DFT results

Formula & Space group & Case & Functional & Remark & Surface formation energy [J m⁻²] \\
\hline
orthorhombic PtSnS & Pca2$_1$, #29 & (100) face, slab thickness = 15.3 Å & SevenNet-0 (machine-learned potential) & - & 0.4 \\
YMn2Ge2 & I4/mmm, tetragonal & (1 0 0) surface, film 3.9 angstroms in thickness & PET-OMat-S (machine-learned potential) & - & 1.5 \\
CaAg2Ge2 & I4/mmm & (100) surface, 4.3 Å film & TM & doubtful: it includes the strain energy of another functional's geometry & 1.1 \\
cubic CaLaZnIn & F$\bar{4}$3m, #216 & (110) face, slab thickness = 5.3 Å & HISS & doubtful: it includes the strain energy of another functional's geometry & 0.8 \\
rhombohedral CdZn$_2$S$_3$ & R3m, #160 & (11$\bar{2}$0) face, slab thickness = 3.9 Å & DFT (PBEsol) & - & 0.4 \\
tetragonal MnCoCdSi & P4mm, #99 & (110) face, slab thickness = 7.8 Å & DFT-LDA & doubtful: it includes the strain energy of another functional's geometry & 1.9 \\
cubic CoPt$_3$ & Pm$\bar{3}$m, #221 & (111) face, slab thickness = 4.4 Å & PET-OMat-S (machine-learned potential) & - & 1.6 \\
orthorhombic Ca$_3$Cu$_2$O$_5$ & Immm, #71 & (010) face, slab thickness = 3.8 Å & r2SCAN meta-GGA & - & 1.3 \\
MgHf2Ni4Al & P-3m1 & (10-10) surface, 10.7 Å film & DFT-LDA & doubtful: it includes the strain energy of another functional's geometry & 2.8 \\
rhombohedral Cs$_2$Rb$_2$HgBi$_2$ & R$\bar{3}$m, #166 & (11$\bar{2}$0) face, slab thickness = 15.9 Å & DFT-LDA & doubtful: it includes the strain energy of another functional's geometry & 0.2 \\
tetragonal ordered W$_{0.5}$Mo$_{0.5}$Al & P4mm, #99 & (110) face, slab thickness = 11.4 Å & DFT-LDA & doubtful: it includes the strain energy of another functional's geometry & 2.1 \\
Sr4PbSe5 & I4/m & (100) surface, 19.6 Å film & r2SCAN meta-GGA & - & 0.5 \\
tetragonal IrNi & I4$_1$/amd, #141 & (001) face, slab thickness = 11.2 Å & r2SCAN meta-GGA & - & 3.1 \\
tetragonal Mg$_5$Y & P4/mmm, #123 & (101) face, slab thickness = 6.7 Å & r2SCAN meta-GGA & - & 0.9 \\
HfRuPtSi2 & I-4m2 & (100) surface, 5.9 Å film & WC & doubtful: it includes the strain energy of another functional's geometry & 2.4 \\
tetragonal SFRO & - & (100) face, slab thickness = 11.0 Å & DFT (PBEsol) & doubtful & 1.1 \\